Within DFT-PBEsol, tetragonal Hf2Ir2Co2GaAl (P-4m2) ((001) biaxial strain, ε = -2.4%) is found to have a density of states within about 0.2 eV of the Fermi level of 0.576 states/eV per atom, a spin polarisation near the Fermi level of 14.98 %, a largest spin moment on one atom of 0.267 μB, an energy relative to the unstrained cell of 8.665 meV/atom and a mean in-plane stress, positive in tension of 1.705 GPa.

Within MS0, orthorhombic RhAu4 (Immm) is found to have a density of states within about 0.2 eV of the Fermi level of 0.789 states/eV per atom.